{"compound": "oxygen vacancy in amorphous In–Ga–O (In:Ga = 1:2)", "system": "sample of 32 electron-trapping sites, Fermi energy at the conduction band edge", "method": "DD-PBE0", "remark": "a learned potential made the glass; not checked against measurements", "share of sites whose stable charge is +2 [%]": 22}